We ran HSE06+D3(BJ) on Sb2S3 (P-1) and found that its theoretical maximum bandgap in the neighbourhood of the Fermi energy is 2.581 eV and its theoretical HOMO-LUMO energy gap ΔEHL is 2.581 eV. As measured, Sb2S3 (Pnma) has a band gap of 1.7 eV (0 K).